DFT results

[hybrid DFT (HSE06)] H_i point defect near the interface of a-Al2O3 on a-In3GaZn2O8, z = 0.2 Å into a-Al2O3 (z = 0 at interface 2), nearest bonded atoms 1 O at q = +1 and 1 Ga at q = -1 (remark: one site in one model; a metastable level; the H stays a proton, with its electrons on the stack's own atoms; this method missed its lab check): Et − Ev (0/-1), a-In3GaZn2O8 = 2.26 eV, thermodynamic transition level (0/-1), energy below the conduction band minimum of amorphous In3GaZn2O8 = 0.00 eV, Et − Ev (0/-1), a-Al2O3 = 2.76 eV, thermodynamic transition level (0/-1), energy below the conduction band minimum of amorphous Al2O3 = 2.68 eV
[DFT (r2SCAN)] O_i point defect near the interface of a-HfO2 on a-In3GaZn2O8, 5.8 Å into the amorphous In3GaZn2O8 from interface 2, bonded to 1 O at charge +2, bonded to 1 Ga + 2 In + 1 Zn at charge -2 (remark: one site in one model; one charge is only metastable; the glass itself may hold the carrier; the defect moves or rebonds away from this site; not converged with the cell's size; the same calculation in HSE06 missed its lab check): Et − Ev (+1/0), a-In3GaZn2O8 = -0.15 eV